1. the Ni adatom on Si-terminated MnP-type NiSi(101), top atoms shifted to the lowest form found in the cut's own cell: r2SCAN + transition-state theory with r2SCAN vibrations (remark: this method missed its lab check on pure metals' adatoms; may depend on the cell's size; this form of the face wouldn't be stable in equilibrium) log₁₀(D_⊥ / cm² s⁻¹) of the defect at 300 °C, perpendicular to [010] -12.6, log10 of the mass-transfer surface diffusivity δ_s·D_s in cm^3/s across [010] at 100 °C, stoichiometric composition -29.9, log10 of the mass-transfer surface diffusivity δ_s·D_s in cm^3/s across [010] at 300 °C, stoichiometric composition -23.0, log10 of the mass-transfer surface diffusivity δ_s·D_s in cm^3/s across [010] at 400 °C, stoichiometric composition -21.1
2. single rhodium adatom on the rhodium/silicon-terminated (010) face of MnP-structured RhSi, ideal cut: RPBE + transition-state theory with r2SCAN vibrations (remark: the same calculation in r2SCAN missed its lab check on pure metals' adatoms) log10 D_defect (cm²/s) at 300 °C, ∥ [100] -10.6, log10(δD_s / cm³ s⁻¹) at 100 °C along [100], stoichiometric crystal -27.3, log10(δD_s / cm³ s⁻¹) at 300 °C along [100], stoichiometric crystal -21.4, log10(δD_s / cm³ s⁻¹) at 400 °C along [100], stoichiometric crystal -19.7
3. rhodium adatom on the mixed aluminum–rhodium termination of CsCl-type RhAl(110), ideal cut: PBEsol + transition-state theory with r2SCAN vibrations (remark: the same calculation in r2SCAN missed its lab check on pure metals' adatoms; uses lower magnetic states in which it wasn't relaxed) log₁₀(D_⊥ / cm² s⁻¹) of the defect at 300 °C, perpendicular to [001] -9.3, log10 of the mass-transfer surface diffusivity δ_s·D_s in cm^3/s across [001] at 100 °C, stoichiometric composition -49.9, log10 of the mass-transfer surface diffusivity δ_s·D_s in cm^3/s across [001] at 300 °C, stoichiometric composition -35.6, log10 of the mass-transfer surface diffusivity δ_s·D_s in cm^3/s across [001] at 400 °C, stoichiometric composition -31.7
4. Ni vacancy on Ni-terminated δ-Ni2Si(100), ideal cut, lowest-energy termination: RPBE + transition-state theory with r2SCAN vibrations (remark: the same calculation in r2SCAN missed its lab check on pure metals' adatoms) log10 D_defect (cm²/s) at 300 °C, ∥ [010] -10.0, log10(δD_s / cm³ s⁻¹) at 100 °C along [010], stoichiometric crystal -25.3, log10(δD_s / cm³ s⁻¹) at 300 °C along [010], stoichiometric crystal -20.1, log10(δD_s / cm³ s⁻¹) at 400 °C along [010], stoichiometric crystal -18.7
5. palladium silicide (space group P-62m), V_PdV_Si: r2SCAN + transition-state theory with r2SCAN vibrations (remark: this method missed its lab check on diffusion in compounds; the vibrations may not be converged with the k-points; a lower path may exist; may depend on the cell's size; the crystal distorts easily, so it may depend on the cell; may be far off, as the crystal is nearly unstable) base-10 logarithm of the point-defect diffusivity (cm²/s) at 300 °C for migration within the basal plane -10.5
6. single calcium adatom on the calcium-terminated (010) face of CrB-structured CaSi, ideal cut, lowest-energy termination: PBEsol + transition-state theory with r2SCAN vibrations (remark: the same calculation in r2SCAN missed its lab check on pure metals' adatoms) log10 D_defect (cm²/s) at 300 °C, ∥ [001] -5.5, log10(δD_s / cm³ s⁻¹) at 100 °C along [001], stoichiometric crystal -37.1, log10(δD_s / cm³ s⁻¹) at 300 °C along [001], stoichiometric crystal -27.4, log10(δD_s / cm³ s⁻¹) at 400 °C along [001], stoichiometric crystal -24.7
7. Ru-site vacancy at the Al-terminated surface of the CsCl-type RuAl(111) slab, ideal cut, lowest-energy termination: RPBE + transition-state theory with r2SCAN vibrations (remark: the same calculation in r2SCAN missed its lab check on pure metals' adatoms; this ideal face wouldn't be stable in equilibrium; uses lower magnetic states in which it wasn't relaxed) log10 D_defect (cm²/s) at 300 °C -19.0
8. Al5Mo (space group R-3c), vacancy on the Al sublattice (V_Al): RPBE + transition-state theory with r2SCAN vibrations (remark: the same calculation in r2SCAN missed its lab check on diffusion in compounds) log10 of the defect diffusion coefficient along the c axis in cm²/s at 300 °C -7.4